First-principles data

1. beta-silicon nitride (space group P6$_3$/m, hexagonal), N monovacancy paired with a P-on-Si substitution (VN–PSi), charge -3, spin 1/2, on the N site with 3 Si at a mean 1.74 Å, about Cs symmetry, nucleus: P with 2 Si at 2.16 Å, part of the defect and with the most spin: HSE06 (remark: its atoms moved far from the named sites) net spin on the atom (in its Voronoi cell) 0.557 electrons, net s spin on the atom (in its PAW sphere) 0.056 electrons, net p spin on the atom (in its PAW sphere) 0.296 electrons, net d spin on the atom (in its PAW sphere) 0.007 electrons
2. Rh$_2$Si (space group Pnma, orthorhombic), Rh monovacancy (VRh): PBEsol (remark: the same calculation in r2SCAN missed its lab check on diffusion in compounds) effective formation energy (stoichiometric crystal at 300 °C) 1.53 eV
3. 3C-SiC (F-43m) with N on 1.56% of the C sites (7.6×10²⁰ cm⁻³), periodic array of neutral dopants, at the undoped r2SCAN lattice, no spin-orbit coupling: TASK on r2SCAN geometries (remark: not checked against measurements) number of free electrons per dopant 1
4. TiN(111) with a mixed O/OH termination (O:OH = 2:1) filling all sites of the next N layer, B atom (bonded to 3 F, and to O of the surface) of intact adsorbed BF3, coverage 1.08 per nm²: PBEsol ΔSCF on r2SCAN+rVV10 geometries (remark: its lab check passed, but had no case like this; an idealized termination) core-level B 1s binding energy (from the Fermi level, calibrated to one measured line) 194.02 eV
5. aqueous-phase Ge–Si bond scission in the SiGe cluster model GeH$_2$(SiH$_3$)-SiH$_3$ by HO$_2$⁻ without O–O cleavage in the anion, 3 further explicit waters, etchant at 1 mol/L, direct path with no adduct: LC-ωPBE-D3(BJ)/SMD//B3LYP-D4 (remark: this method missed its lab check) Gibbs energy of the reactant complex relative to the separated reactants (25 °C) 17.9 kJ/mol, Gibbs energy of the intermediate relative to the separated reactants (with the bond broken and a new group on the center, 25 °C) 129.0 kJ/mol, Gibbs energy of the second transition state relative to the separated reactants (H transfer, 25 °C) 127.5 kJ/mol, Gibbs energy of the product complex relative to the separated reactants (25 °C) 31.9 kJ/mol
6. hydroxylated ($\bar{1}$11) surface of monoclinic ZrO$_2$ with 4.5 bridging OH groups per nm², surface O atom (bonded to 3 Zr, and to Si of the adsorbate; 0.7 Å below the adsorbate-free surface's top heavy atom) beside reacted SiH2Cl2 (split into SiH2 (on O) and 2 × Cl (on Zr)), coverage 0.75 per nm²: r2SCAN+rVV10 (remark: other products may be lower) shortest bond length O-Zr 2.23 Å, longest bond length O-Zr 2.57 Å, bond length O-Si (to the adsorbate) 1.66 Å
7. reaction Ru(dmpd)2(g) + 14 (CH3)2NNH2(g) → Ru(s) + 14 CH3NCH2(g) + 14 HCN(g) + 25 H2(g), dmpd: 2,4-dimethylpentadienyl: CCSD(T) with measured sublimation enthalpies reaction enthalpy at 298 K 17.26 eV
8. the gas-phase dissociation RhHCl2 → RhCl2 + H: B2GP-PLYP-D3(BJ)//ωB97X-D3(BJ) (remark: not checked against measurements; a ground state's spin is unsure) bond dissociation energy at 0 K 2.32 eV
9. rutile TiO2, (101) film clamped to the lattice of RuO2, space group P21/c: r2SCAN+rVV10 (remark: not checked against measurements) mean bond length of Ti 1.946 Å, shortest bond of Ti 1.938 Å, effective coordination number of Ti 6, largest displacement of Ti from its ideal site 0.00 Å, largest displacement of O from its ideal site 0.06 Å
10. (111) surface of germanium with every outermost atom terminated by a single hydrogen atom, etch step (*Ge)3GeH + HF(g) → (*Ge)2GeHF + *GeH (HF breaking the Ge-Ge back bond), 1.25 nm² cell: transition-state theory on rev-vdW-DF2//r2SCAN+rVV10 (remark: r2SCAN+rVV10 missed its lab check on barriers) log10 of the rate of crossing the barrier in s⁻¹ (from the gas at 1 Torr, per free site, 25 °C) -24.2, log10 of the rate of crossing the barrier in s⁻¹ (from the gas at 1 Torr, per free site, 250 °C) -12.5, log10 of the rate of crossing the barrier in s⁻¹ (from the gas at 1 Torr, per free site, 600 °C) -6.1, log10 of the rate constant of crossing the barrier in s⁻¹ (from the adsorbed state, 25 °C) -17.6
11. Al substituting for Ni at the metastable form of the coincidence interface of NiAl(110) with N-terminated wurtzite AlN(000-1), most stable site, one antisite atom per 0.93 nm², matched at 8:11 surface cells, rotated by 12.4°, AlN strained by 3.7% and -2.7%: r²SCAN (remark: an idealized interface, with no sites tried inside the AlN; the clean interface may be only metastable) shortest Al-N distance from the antisite atom 1.92 Å, shortest Al-Ni distance from the antisite atom 2.38 Å, Bader charge of the Al antisite atom 1.86 e, Voronoi volume of the Al antisite atom 14.7 Å³
12. polar orthorhombic (Pca21) Hf0.5Zr0.5O2 with Zn on 3.12% of the cation sites and compensating vacancies on 1.56% of the O sites, stress-free, one quasi-random Zr16Hf15ZnO63 cell: LDA (remark: not checked against measurements) theoretical band gap (counting any defect levels) 3.52 eV
13. CH$_3$CH(CH$_3$)NCHCNCH(CH$_3$)CH$_3$(ads) → CH$_3$CH(CH$_3$)NCHCNC(CH$_3$)CH$_3$(ads) + H(ads) on Si-terminated NiSi$_2$(111): harmonic transition-state theory on rev-vdW-DF2 (remark: this method missed its lab check on barriers) log10 of the forward rate constant in s⁻¹ (200 °C) 7.3, log10 of the forward rate constant in s⁻¹ (300 °C) 8.3, log10 of the forward rate constant in s⁻¹ (400 °C) 9.0, log10 of the backward rate constant in s⁻¹ (300 °C, per site at unit coverages) 10.6
14. gas-phase dissociative electron attachment e⁻ + NbEtCl4 → NbEtCl3⁻ + Cl: PBE0-D3(BJ)//ωB97X-D3(BJ) (remark: not checked against measurements) thermochemical threshold energy at 0 K 1.17 eV
15. wurtzite AlN with Sc on 33.3% of the cation sites, with the dopants filling whole columns along c, stress-free, Al32Sc16N48 cell, single domain: LDA piezoelectric constant e33 2.67 C/m², piezoelectric constant e31 -0.81 C/m², piezoelectric constant e15 -0.29 C/m², piezoelectric constant e31,f of a clamped film -2.61 C/m²
16. fluorine-on-oxygen substitutional defect in amorphous indium-gallium-zinc oxide (In:Ga:Zn molar ratio of 3:2:1), at an O site originally bonded to In at 2.08 Å, In at 2.13 Å, In at 2.27 Å, Fermi level at the conduction band minimum, against ½F2 and ½O2: HISS (remark: a learned potential made the glass; not checked against measurements; one site in one model) formation energy (charge +1) -1.06 eV, formation energy (charge -1) -0.71 eV
17. wurtzite GaN (space group P63mc), As on N's site, net spin 1 μB at charge +1 and 0 μB at charge 0: r²SCAN (remark: such values missed their lab check) effective phonon energy (charge +1, along the +1/0 configuration coordinate) 30 meV, relaxation energy (charge 0, from the geometry of charge +1) 0.33 eV, Huang Rhys factor (charge 0, from the geometry of charge +1) 6.6, effective phonon energy (charge 0, along the +1/0 configuration coordinate) 38 meV, emission width at 0 K (electron capture at charge +1) 0.35 eV
18. the gas-phase dissociative electron attachment e⁻ + SbH2(NEtMe) → SbH(NEtMe) + H⁻: PBE0-D3(BJ)//ωB97X-D3(BJ) (remark: not checked against measurements) thermochemical threshold energy at 0 K 1.95 eV
19. reaction Ti(N(CH3)2)2Cl2* → Ti(N(CH3)2)Cl2* + N(CH3)2* on Si-terminated C54-TiSi2(111) precovered with 17.6 Si per nm², 1.36 nm² cell: RPBE//rev-vdW-DF2 (remark: the layer has a lower arrangement that the search missed; the saddle has no imaginary mode on a rigid slab; counts from the reactant's rearranged layer; the search may have missed a lower arrangement of the layer; DFT didn't follow the whole path) energy of the transition state relative to the gas-phase reactant 0.81 eV
20. perovskite-phase SrTiO$_3$ with 1 scandium substituted for titanium and 1 hydrogen interstitial for every 8 formula units, lowest arrangement found, stress-free, space group P1: r2SCAN+rVV10 (remark: not checked against measurements) mean bond length of Sr 2.730 Å, shortest bond of Sr 2.530 Å, effective coordination number of Sr 10.9, largest displacement of Sr from its ideal site 0.16 Å, mean bond length of Ti 1.943 Å, shortest bond of Ti 1.838 Å
21. amorphous ternary oxide containing indium and gallium in a mole ratio of 1 to 1, O atom (bonded to 1 In and 2 Ga; 2.86 Å from the defect) at an O vacancy (charge 0; the missing O was bonded to 1 In and 3 Ga; nearest metals In at 1.5 Å, Ga at 1.6 Å, Ga at 2.7 Å, Ga at 2.7 Å and Ga at 3.1 Å): HSE06 on r2SCAN geometries (remark: such values missed their lab check; a learned potential made the glass; includes a lasting rearrangement of the glass; the sign means little, as η is near 1) quadrupole coupling C_Q of ¹⁷O 5.27 MHz
22. Al$_2$NiSc (space group Cmcm, orthorhombic): RPBE (remark: not checked against measurements) electron-phonon coupling constant λ 0.253, transport electron-phonon coupling constant λ_tr (along a) 0.259, transport electron-phonon coupling constant λ_tr (along b) 0.317, transport electron-phonon coupling constant λ_tr (along c) 0.231, logarithmic average phonon energy ω_log 21.5 meV
23. 3C-SiC (F-43m) containing 3.0×10²¹ cm⁻³ of substitutional Ga_C (6.25% of the C sublattice), periodic array of neutral dopants, at the undoped r2SCAN lattice, no spin-orbit coupling: r²SCAN (remark: not checked against measurements; its carriers are neither clearly free nor bound; the valence band edge is ill-defined) shift on doping of the lowest level into which the valence band edge splits -0.544 eV, spectral weight of the lowest level into which the valence band edge splits 59 %, shift on doping of the second-lowest level into which the valence band edge splits 1.371 eV, spectral weight of the second-lowest level into which the valence band edge splits 35 %
24. InGaZnO$_4$ in the amorphous state, O atom (bonded to 1 In, 1 Ga and 1 Zn; 3.41 Å from the defect) at an O vacancy (charge 0; the missing O was bonded to 1 In, 2 Ga and 1 Zn; nearest metals In at 1.6 Å, Zn at 2.0 Å, Ga at 2.3 Å, Ga at 2.5 Å and Ga at 2.8 Å): HSE06 on r2SCAN geometries (remark: such values missed their lab check; a learned potential made the glass) quadrupole coupling C_Q of ¹⁷O 5.43 MHz